First-principles data

Compound, Functional, Antiphase boundary energy on the glide plane [mJ/m²], Antiphase boundary energy on the cross-slip plane [mJ/m²], Change of the lattice constant by the solute [%]
Al3Li with 3% Be substituted for Al, PBE, 130, 62, -0.519
Rh3Ti with 5% V substituted for Ti, PBE, 315, 303, -0.250